Calculated properties

At the BLYP level, a (11-20)-oriented TiBaH4 surface (space group R-3m, no. 166) (thickness t = 3.4 Å) (remark: doubtful: it includes the strain energy of another functional's geometry) shows a surface energy of 0.02 J/m2.